## α-cristobalite SiO2(101) with 4.9 single silanols per nm², etch step (*O)SiF3 + PF5(g) → *OPF4 + SiF4(g) (PF5 breaking the last Si-O back bond; once the site has reacted with 2 HF), 1.63 nm² cell
HSE06-D3(BJ)//r2SCAN+rVV10 with a ωB97M-V cluster correction results
remark: r2SCAN+rVV10 missed its lab check on barriers
E_a (from the adsorbed state): 1.80 eV
transition state energy E_TS referenced to the free reactants: 1.46 eV
ΔE‡_rev (adsorbed products → TS): 1.85 eV
overall reaction barrier, taken as the greatest climb from any state to a later one on the energy profile including desorption: 1.80 eV

## H-covered Si(001)-2×1, strained by −1.5% in its plane, reaction H* + H* → H2(g) (recombinative desorption) at the two atoms of one dimer (Si-H and Si-H), 2.29 nm² cell
RPBE//r2SCAN+rVV10 results
remark: r2SCAN+rVV10 missed its lab check on barriers
ΔE‡: 2.54 eV
ΔE‡_rev (adsorbed products): 0.70 eV